{"formula": "Si with an Y0.6B0.4O1.5 overlayer", "xc": "r²SCAN with hybrid band edges", "remark": "a learned potential made the glass; this method failed its lab check", "ΔEc (Y0.6B0.4O1.5 minus Si) [eV]": 2.144, "ΔEv (barrier for holes from Si into Y0.6B0.4O1.5) [eV]": 3.558}
{"formula": "film of Au(111) on MgF2(110) (rutile type)", "xc": "r²SCAN+rVV10", "interfacial spacing d [Å]": 2.42}